Calculated properties

Formula, Symmetry, System, Method, Remark, Result
the gas-phase dissociative ionization e⁻ + SeOF → SeO⁺ + F + 2 e⁻, -, -, ωB97M-V//ωB97X-D3(BJ), not checked against measurements, thermodynamic threshold energy at 0 K 13.41 eV
GaP, F-43m, "P-site Sb at the (111) ISF, q = 0, with respect to the same defect in the bulk", HSE06 on r2SCAN geometries (VASP), not checked against measurements, "site energy at 0.4 Å from the fault center toward the anion face (hexagonal stacking) -0.036 eV; site energy ΔE in a hexagonal (h) stacking environment, 2.8 Å from the centre of the planar defect towards the cation-terminated face -0.028 eV"
GaAs, F-43m, "substitutional Ga on the As site at a perfect screw dislocation, Burgers vector 1/2⟨110⟩, line along ⟨110⟩, core structure: glide set, reconstructed with a double period, one defect per 16.0 Å of line", dielectric-dependent r2SCAN hybrid on r2SCAN geometries, the same calculation in r2SCAN missed its lab check in Si, "dislocation binding energy with the Fermi level at the middle of the band gap, positive if attractive, defect charge -1 in the bulk and 0 at the dislocation core 1.37 eV"
c-Si, -, "Ta interstitial defect, charge 0, spin 1/2, about C3v symmetry, nucleus: Si with 4 Si at 2.34 to 2.35 Å, 4.53 Å from the atom with the most spin, mean of 3 alike", DD-PBE0 on HSE06 geometries, sensitive to the k-mesh; the isotropic part lacks core polarization, ²⁹Si isotropic hf coupling (Axx + Ayy + Azz)/3 -18.0 MHz; A_dip(²⁹Si) (A∥ = A_iso + 2A_dip) -0.54 MHz
(-111)-oriented monoclinic HfO2 after surface hydroxylation (2.3 × 10¹⁴ terminal and 2.3 × 10¹⁴ bridging OH groups/cm²), -, "surface Hf atom (bonded to 6 O, and to O of the adsorbate; 1.8 Å below the adsorbate-free surface's top heavy atom) beside the adsorbed product of the step (O)2Hf(NEtMe)2* + H2O → (O)2Hf(NEtMe)(OH)* + HNEtMe (earlier: Hf(NEtMe)4 binds at O-H and loses NEtMe as HNEtMe, then the grafted group loses NEtMe as HNEtMe to another O-H), at a coverage of 0.76/nm²", PBEsol ΔSCF on r2SCAN+rVV10 geometries, "its lab check passed, but had no case like this; the product may have lower forms; less sure for a transition metal in a compound", Hf 4f7/2 binding energy shift relative to the substrate peak 0.07 eV
Al, Fm-3m, "Ta_Al + O_i defect complex, separated by 3.49 Å, 2 host atoms adjacent to both, 4 Al around O, 108-site supercell", r²SCAN, "not checked against measurements; the interaction reaches far, so further shells and periodic images may matter; may not be converged with the k-mesh", binding energy Eb (positive values indicate an attractive interaction) -0.038 eV
a Ge dangling bond (backed by two Si and one Ge) near the interface of SiO2 on relaxed Si0.75Ge0.25(001), -, 0.9 Å into the Si0.75Ge0.25 from interface 1, HSE, one site in one model; one charge is only metastable; this method failed its lab check on Si and SiC, thermodynamic charge transition level ε(+1/0) referenced to the Si0.75Ge0.25 valence band maximum -0.27 eV
Zn, P63/mmc, "coherent twin boundary on (10-11), after sliding sideways from the ideal structure", LDA on r2SCAN geometries, not checked against measurements, planar fault energy 221 mJ/m²